{"formula": "nitrogen vacancy (V_N) in the vicinity of the HfO₂/GaN(0001) interface", "case": "in GaN, 4.1 Å from interface 1 (GaN (0001), Ga face, against HfO₂), 4 Ga neighbours", "xc": "TASK", "remark": "one site in one model; the same calculation in HSE06 missed its lab check", "thermodynamic charge-state transition energy (+3/+1) from the valence band top of GaN [eV]": 0.05, "thermodynamic charge-state transition energy (+1/-1) from the valence band top of GaN [eV]": 2.58}
{"formula": "a Ga dangling bond (backed by three N) with added SH near the interface of Si3N4 on the polar faces of GaN", "case": "0.6 Å into the GaN from interface 1, the Ga face, (0001), of GaN against Si3N4", "xc": "TASK", "remark": "one site in one model; a metastable level in HSE06; the glass itself may hold the carrier; a lower structure may be missing; the passivant also bonds to other atoms; a nearby site is lower; a lower state of another sort isn't counted; the defect moves or rebonds away from this site; the carrier is trapped on other atoms nearby; its depth differs with its charge; the same calculation in HSE06 missed its lab check", "thermodynamic charge-state transition energy (+1/0) from the valence band top of GaN [eV]": 0.28}
{"formula": "H interstitial near the SiO₂/GaN(11̄00) interface", "case": "depth of 2.1 Å in amorphous SiO₂ from interface 1, 1 O neighbor(s) in charge state +1, 1 Ga neighbor(s) in charge state -1", "xc": "HISS", "remark": "one site in one model; its depth differs with its charge; the same calculation in HSE06 missed its lab check", "thermodynamic charge-state transition energy (+1/-1) from the valence band top of GaN [eV]": 3.86}
{"formula": "V_O–H complex near the Al₂O₃/GaN(0001) interface", "case": "depth 1.1 Å in a-Al₂O₃ from interface 2 with the N face (0001̄) of GaN", "xc": "DFT (r2SCAN)", "remark": "one site in one model; the passivant doesn't stay bonded at the defect; the defect moves or rebonds away from this site; includes a wider rearrangement of the stack; its depth differs with its charge; the same calculation in HSE06 missed its lab check", "thermodynamic charge-state transition energy (+3/+1) from the valence band top of GaN [eV]": 1.49}
{"formula": "interstitial H near the interface of Al2SiO5 on GaN(0001)", "case": "3.3 Å into the amorphous Al2SiO5 from interface 2, the N face, (000-1), of GaN against Al2SiO5, bonded to 1 O at charge +1, bonded to 2 Al at charge -1", "xc": "HISS", "remark": "one site in one model; one charge is only metastable; the same calculation in HSE06 missed its lab check", "thermodynamic charge-state transition energy (+1/0) from the valence band top of GaN [eV]": 5.63}